Simulation summary

* ScIr6Si4 (P-6m2), Bi dopant on a Si site (6-fold site), 1/12 substitution: HSE (remark: doubtful: it includes the strain energy of another functional's geometry) ΔE_sub 3.9 eV